Formula  Symmetry  Functional  CBM effective mass [m_e]
CaLaGa3O7  Cmm2  r2SCAN meta-GGA  0.42
BiNbO4 (bismuth orthoniobate)  I4_1/a, #88  r2SCAN meta-GGA  1.20